Simulation summary

[LDA] Cd₃Se₂SnTe₂ [Pm]: average DOS within approximately ±0.2 eV of the Fermi level = 0.271 states/eV per atom